At the r²SCAN+rVV10 level, GdAs23Te12Se24 (Cm) shows a K0 of 26 GPa.

According to r²SCAN, VSbO5 (P212121, orthorhombic) has a K0 of 71 GPa.

According to r²SCAN, Ag3NbO4 (P-1, triclinic) has a K0 of 59 GPa.

At the r²SCAN level, Ni7Pd2 (Immm, orthorhombic) shows a K0 of 197 GPa.

At the r²SCAN+rVV10 level, Cs2BaTe2 (P-3m1, trigonal) shows a K0 of 18 GPa.

At the r²SCAN+rVV10 level, CsTaTe3 (P63/mmc) shows a K0 of 22 GPa.

At the r²SCAN+rVV10 level, Na2(BH4)Cl (P4/nbm, tetragonal) shows a K0 of 27 GPa.

At the r²SCAN level, Y2FeTiO6 (P21/c, monoclinic) shows a K0 of 188 GPa.